Computed values

r²SCAN ΔSCF predicts that an O atom (neighbours Ga at 1.77 Å (which has 4 O), Zn at 1.96 Å (4 O), Zn at 1.99 Å (4 O); 3.01 Å from the defect) at an O vacancy holding one H (charge -1; as H on metal; the missing O was bonded to 2 Ga and 1 Zn; nearest metals Ga at 1.8 Å, Zn at 2.0 Å, Ga at 2.8 Å, Zn at 3.1 Å and Zn at 3.6 Å) in low-density a-InGaZnO4 (ρ = 5.24 g/cm³) (remark: not checked against measurements; a learned potential made the glass; it may ionize in a larger cell; metals trap two of the electrons, and in HSE06 such forms are almost never as stable as charge +1; without the cell's charged background, about 0.2 eV higher per unit of positive charge) has an O 1s chemical shift in binding energy, referenced to the average of all O sites in the defect-free film of -0.04 eV.